DFT results

According to DFT-PBE, rock-salt thallium monobromide (Fm3̄m) (lattice parameters set to TlI values) has a hole mass (harmonic mean over directions) of 0.692 m_e. In experiments on unstrained TlBr (cubic, Pm-3m), the hole mass is 0.7 m_e (polaron).